Computed values

Zn2Sn2SSe2Te (space group Pmm2)
functional: PBEsol
lowest ω_opt(Γ) (< 0 if imaginary): -108.6 cm⁻¹

La₂AgIn₃ (space group P3m1, No. 156), under 1.5 GPa pressure
functional: MACE-MPA-0 (machine-learned potential)
lowest ω_opt(Γ) (< 0 if imaginary): 65.84 cm⁻¹

Ti₃NiPd₂Ge₃ (space group Amm2, No. 38), under uniaxial strain of +3% in the [100] direction
functional: MACE-MPA-0 (machine-learned potential)
cell volume per atom: 15.2 Å3/atom

lanthanum monogermanide (LaGe) (space group Pnma, No. 62), lattice parameters set to ZrGe values
functional: r2SCAN
mean density of states in a window of roughly ±0.2 eV centred on E_F: 0.749 states/eV per atom

lithium fluorosulfonate (LiSO₃F) (space group C2/m, No. 12), (001) in-plane biaxial strain of +1.5%
functional: r²SCAN+D3(BJ)
ΔE vs. the undeformed cell: 0.951 meV per atom
mean biaxial stress (tension positive): 0.814 GPa

L12 titanium trialuminide, (001) in-plane biaxial strain of +1%
functional: HSE06
calculated E_g: 0.00 eV
experimental value: unstrained TiAl3 (phase not stated): band gap = 0 eV (metallic, no gap)

SrRuFeGe₂ (space group F222, No. 22)
functional: r2SCAN
lattice parameter along the a axis: 5.747 Å
length of lattice vector b: 5.751 Å
length of lattice vector c: 11.34 Å
calculated density: 6.909 g cm⁻³
mean distance to the closest neighbouring atom: 2.608 Å
mean Ru–neighbor distance (4 nearest neighbors): 2.454 Å

NbBiO5 (space group P4/n)
functional: r2SCAN
enthalpy of formation: -1.69 eV per atom

chalcopyrite AgTlSe₂ (space group I4̄2d, No. 122)
functional: PET-OMAD-S (machine-learned potential)
enthalpy of formation: -0.15 eV per atom

Sn3InO (space group Pm-3m), +1% biaxial strain in the (001) plane
functional: SevenNet-l3i5 (machine-learned potential)
lowest ω_opt(Γ) (< 0 if imaginary): -266.4 cm⁻¹

Nb₄Pd (space group C2/m, No. 12)
functional: r2SCAN
remark: without LO-TO splitting
top zone-centre optical mode: 219 cm⁻¹

V3Mo5 (space group P4/mmm)
functional: LDA
mean density of states in a window of roughly ±0.2 eV centred on E_F: 0.557 states/eV per atom